compound  space group  case  theory  remark  result
hydroxylated m-ZrO2(-111) with 4.5 bridging OH/nm²  -  reaction [C2H5O]* + HfCl4 → Cl* + [C2H5O]HfCl3* at a full inhibitor layer of ethanol (bound by EtOH + OH* → C2H5O* + H2O; 4.5 per nm²), 1.33 nm² cell  rev-vdW-DF2//r2SCAN+rVV10  not checked against measurements; from a constrained structure, not a true saddle  transition-state energy (relative to the separated reactants) -0.25 eV
4H-type CdHfO3  -  stress-free  LDA  not checked against measurements; the 4H hexagonal cell's phonons weren't tested  energy relative to the perovskite phase 358.1 meV per formula unit
amorphous In-Zn-O with In:Zn = 1:5  -  O atom (bonded to 1 In and 3 Zn; 3.06 Å from the defect) at interstitial H (charge +1; as a hydroxyl; nearest metals Zn at 2.4 Å, Zn at 2.4 Å, Zn at 2.6 Å, Zn at 2.7 Å and Zn at 2.7 Å)  r2SCAN  not checked against measurements; a learned potential made the glass; without the cell's charged background, about 0.2 eV higher per unit of positive charge; with the core hole its sign may differ  initial-state O 1s binding-energy shift (relative to its element's mean in the defect-free film) 0.19 eV; initial-state O 1s binding-energy shift (relative to the same atom without the defect) 0.05 eV
gas-phase dissociative ionization e⁻ + CH2(SiMe3)2 → CH2SiMe3⁺ (rearranged) + SiMe3 + 2 e⁻  -  parent molecule: bis(trimethylsilyl)methane  ωB97M-V//ωB97X-D3(BJ)  not checked against measurements  thermochemical threshold energy at 0 K 10.38 eV
monoclinic P21/c phase of ZrO2 with 6.25 cat.% Sc, a compensating O-vacancy site fraction of 1.56% and an uncompensated one of 1.56%  -  stress-free, one quasi-random Zr30Sc2O62 cell  r2SCAN+rVV10  not checked against measurements  energy relative to the polar Pca21 phase -28.6 meV per formula unit
nickel disilicide (NiSi2)  Fm-3m, No. 225  freestanding 4.04 nm thick membrane with (111) surface orientation, made, 39 atomic layers, both faces Si-terminated and cut 0.78 Å above the next Ni layer, 300 K, current along [10-1]  r2SCAN  not checked against measurements  ballistic conductance per width 24.7 G₀/nm; ballistic conductance per cross-sectional area 0.474 ×10¹⁵ S/m²; ratio to the bulk's ballistic conductance per area 0.860; ratio to the bulk's conductivity (at the same constant relaxation time) 0.710
aluminum adatom on the (331) face of fcc aluminum  -  ideal cut  RPBE  the same calculation in r2SCAN missed its lab check  migration barrier (along [-110]) 0.39 eV; activation energy of diffusion, formation plus migration (along [-110]) 0.60 eV; migration barrier (across [-110]) 0.68 eV; activation energy of diffusion, formation plus migration (across [-110]) 0.89 eV
EtI adsorbed on bare RuO2(110)  -  coverage 0.85 per nm², intact  r2SCAN+rVV10  the slab's magnetism is unchecked; the slab's magnetism is probably much exaggerated  deformation energy of the surface 0.10 eV; deformation energy of the adsorbate 0.07 eV; interaction energy of the deformed adsorbate and surface -1.59 eV; nonlocal dispersion term of the adsorption energy -0.48 eV
β-Si3N4(0001) functionalized with NH2 at 6.0/nm² and NH at 6.0/nm²  -  cell's unreacted N-H bonds (23, held in place) around the step N-H* + SiH2I2 → N-SiH2I* + HI, 1.5 nm² cell  PBEsol Born charges  not checked against measurements; rough, from few k-points  summed infrared intensity of their stretches (before the step, field normal to the surface) 222 km/mol
free pair of neutral silicon and lanthanum atoms  -  lowest electronic state found, classical scattering by the repulsive part of the potential, by centre-of-mass energy  scalar-relativistic MP2  not checked against measurements; less sure, as one determinant describes the pair poorly  momentum-transfer cross section (at 100 eV) 4.61 Å²; momentum-transfer cross section (at 300 eV) 2.64 Å²
amorphous In-Ga oxide (In:Ga = 1:2)  -  O atom (bonded to 1 In and 2 Ga; 3.05 Å from the defect) at an O vacancy (charge 0; the missing O was bonded to 4 Ga; nearest metals Ga at 1.8 Å, Ga at 2.1 Å, Ga at 2.3 Å, Ga at 2.3 Å and Ga at 3.2 Å)  r2SCAN  such values missed their lab check; a learned potential made the glass  quadrupole coupling C_Q of ¹⁷O 5.53 MHz; field-gradient asymmetry η 0.24
surface-bound CH3CH2CH2 on silicon-terminated C54-TiSi2(111)  -  -  rev-vdW-DF2  -  shortest bond from adsorbate C to surface Si 1.92 Å; C-C bond length within the adsorbate 1.53 Å
free pair of neutral titanium and hafnium atoms  -  lowest electronic state found, classical scattering by the repulsive part of the potential, Ti striking Hf at rest, by laboratory energy  scalar-relativistic r2SCAN  not checked against measurements  nuclear stopping cross section (at 127 eV) 169 eV Å²; nuclear stopping cross section (at 380 eV) 325 eV Å²; nuclear stopping cross section (at 1268 eV) 615 eV Å²; nuclear stopping cross section (at 3805 eV) 986 eV Å²
amorphous Ga-Zn-O with Ga:Zn = 2:1  -  O atom (of a hydroxyl; neighbours Ga at 1.95 Å (which has 5 O), Zn at 2.10 Å (4 O), Zn at 2.10 Å (5 O); H at 1.000 Å; 1.0 Å from the defect) at interstitial H (charge +1; as a hydroxyl; nearest metals Ga at 2.4 Å, Zn at 2.5 Å, Zn at 2.5 Å, Ga at 2.7 Å and Ga at 2.8 Å)  LAK on r2SCAN geometries  such values missed their lab check; a learned potential made the glass  quadrupole coupling C_Q of ¹⁷O -4.52 MHz; field-gradient asymmetry η 0.61
H3PO4-facilitated reaction of water with SiH2(SiH3)-SiH3 (a silicon cluster model) that breaks the Si–Si bond in aqueous solution  -  3 further explicit waters, etchant at 1 mol/L, an alternative to the lowest path found, direct path with no adduct  r2SCAN-D4/SMD//B3LYP-D4  this method missed its lab check  Gibbs energy barrier at 25 °C (largest rise from the reactants or any minimum reached first) 152.3 kJ/mol
amorphous organosilicate dielectric (SiCOH) with a CH2 bridge fraction of 0.25 (model composition Si32C16O48H32)  -  one NO molecule, at one cell's lowest site, centred 2.94 Å from the nearest atom of the undisturbed glass, closest contact N to H 2.64 Å  PBE0-D3(BJ) on r2SCAN+rVV10 geometries  not checked against measurements; the glass is a bond-switching model; the search can miss sites where the gas takes an electron or reacts  solution energy (from the free gas, negative if bound) -0.30 eV
bare WC(0001), ending in W  -  reaction MoOCl4 → MoOCl3* + Cl*, 0.88 nm² cell, gas at 10 Pa  transition-state theory on rev-vdW-DF2//r2SCAN+rVV10  this method missed its lab check on sticking probabilities; an upper limit; no saddle was found  log10 of the reaction probability per collision (250 °C) 0.0
SiH2(OH)⁻ formation by electron attachment to gas-phase SiH3(OH) with loss of a neutral hydrogen atom  -  -  B2GP-PLYP-D3(BJ)//ωB97X-D3(BJ)  not checked against measurements  thermochemical threshold energy at 0 K 2.81 eV
4H-silicon carbide  -  V_{C}-V_{C} associate, 4H polytype, charge -1, spin 1/2, on the quasi-cubic site of C and the quasi-cubic site of C, about C1 symmetry, nucleus: C with 4 Si at 1.88 Å, 1.88 Å from the atom with the most spin  HSE06  -  principal ¹³C hyperfine value (smallest in size) 15.7 MHz; principal ¹³C hyperfine value (middle in size) 16.0 MHz; principal ¹³C hyperfine value (largest in size) 25.1 MHz; core-polarization part of the isotropic ¹³C hyperfine coupling -2.33 MHz
hydrogen interstitial close to the amorphous Al2O3/amorphous InGaZn4O7 interface  -  2.2 Å into the amorphous InGaZn4O7 from interface 1, bonded to 1 O at charge +1, bonded to 2 Ga at charge -1  HSE06  one site in one model  net spin moment (charge state +1) 0.00 μB; length of the H atom's shortest bond, to O (charge state +1) 0.982 Å; intrinsic atomic orbital (IAO) charge of the H atom (charge state +1) 0.38 e
dissociative attachment of a free electron to an isolated SrBr molecule producing Sr and Br⁻  -  -  PBE0-D3(BJ)//ωB97X-D3(BJ)  not checked against measurements  thermochemical threshold energy at 0 K 0.51 eV
hydroxylated (-111)-oriented monoclinic HfO2 surface with 2.3 × 10¹⁴ terminal and 2.3 × 10¹⁴ bridging OH per cm²  -  band of the antisymmetric C-H stretch of CH3 bonded to Si (6 modes per cell) at the reacting site after the step O-H* + SiMe3Cl → O-SiMe3* + HCl, 1.3 nm² cell  rev-vdW-DF2  the product may have lower forms  mean length of the stretching bonds 1.104 Å
boron nitride (BN)  F-43m, No. 216  Co_{B} defect  r2SCAN  -  Bader charge of the Co atom (defect charge +2) 1.26 e; Bader charge of the Co atom (defect charge +1) 1.23 e; Bader charge of the Co atom (defect charge 0) 1.17 e; Bader charge of the Co atom (defect charge -1) 1.05 e
gaseous Mo(NH2)4  -  -  PBE0-D3(BJ)  -  energy of the triplet relative to the singlet 24.2 kJ/mol